crystal & space group & case & theory & calculated widest gap near the Fermi level [eV] & calculated gap between filled and empty levels [eV] & net spin moment of the cell [μB] & largest spin moment on one atom [μB] \\
\hline
AlSeI & C2/m & Se-site Bi (Bi(Se)), 1 out of 12 & HSE06+D3(BJ) & 1.157 & 1.152 & 1 & 0.293 \\
AgTlGeF6 & P312 & F-site O (O(F)), 5.56% O-doped & HSE06 & 2.585 & 2.426 & 1 & 0.400 \\